Computed values

crystal, symmetry, case, experimental value, theory, remark, result
LaY, R3m, -1.5% equibiaxial strain in (0001), "unstrained LaY (phase not stated): band gap 0 eV (a metal, no gap)", DFT (PBEsol), -, calculated electronic band gap 0.00 eV
Pt2Ni2SiGe3, Pm, -, -, DFT (PBE), -, DOS within ~0.2 eV of EF 0.359 states/eV per atom
Hf3TiN4, Pmm2, -2.25% uniaxial strain along [001], -, DFT (PBE), -, DOS within ~0.2 eV of EF 0.299 states/eV per atom; E_strain 8.450 meV atom⁻¹; stress along the uniaxial loading direction (positive for tension) -10.65 GPa
Co₂NbNi, P4/mmm, at the lattice parameters of NbCo₂Al, -, DFT (PBE), -, average nearest-neighbor distance 2.505 Å; average Ni-site bond length (8 nearest neighbors) 2.434 Å
T-phase bismuth iron oxide, -, -, BiFeO3 (R3c): ordered moment 3.75 μB (for Fe), DFT (PBE), not the ground state, DOS within ~0.2 eV of EF 0.170 states/eV per atom; spin polarization P close to the Fermi level -16.64 %; max. atomic spin moment ms 3.402 Bohr magnetons
zinc tin nitride (ZnSnN₂), P6̄m2, -, -, DFT-LDA, -, DOS within ~0.2 eV of EF 0.224 states/eV per atom
C₃PbSi₂, P3m1, -, -, r²SCAN+D3(BJ), -, V/N 12.8 Å³/atom
Sn3SiO8, C2, -, -, rigid-ion Morse (force field), -, min. optical phonon freq. at Γ (imag. as negative) 72.93 cm^-1
AlIn₄P₅, R3m, +1.2% equibiaxial strain in (101̄0), -, DFT (PBE), -, direction-averaged hole mass mh (harmonic mean) 0.145 m_0; E_strain 2.690 meV atom⁻¹; average of the two in-plane principal stresses (tension taken as positive) 1.429 GPa
MgO₄SnZn₂, P3m1, -, -, r2SCAN meta-GGA, -, direction-averaged hole mass mh (harmonic mean) 0.955 m_0
Al₃NiRhRu, P4mm, -, -, MACE-MPA-0 (machine-learned potential), -, incompressibility 184 GPa
C₆Si₅Sn, C2, -, -, GFN1-xTB (tight binding), -, direction-averaged hole mass mh (harmonic mean) 0.793 m_0
CdTe₂Zn, R3m, -, -, PBE+D3(BJ), -, calculated electronic band gap 0.62 eV
Al₂NiTa, I4/mmm, -, -, SevenNet-l3i5 (machine-learned potential), -, min. optical phonon freq. at Γ (imag. as negative) -87.46 cm^-1
palladium diphosphide (PdP₂), C2/c, at the lattice parameters of NiP₂, -, DFT (PBEsol), doubtful, "polycrystalline shear modulus in the Voigt-Reuss-Hill approximation 61.40 GPa; E_Hill 168.5 GPa; Poisson's ratio (Voigt–Reuss–Hill average) 0.372; speed of sound (longitudinal, polycrystalline) 6.777 km/s; transverse acoustic velocity vT in polycrystalline form 3.059 km/s; Debye temperature derived from elastic moduli 424.1 K"
Cs₂F₃I₃Pt, Fmm2, -, -, PET-MAD-S 1.6 (machine-learned potential), -, V/N 33.9 Å³/atom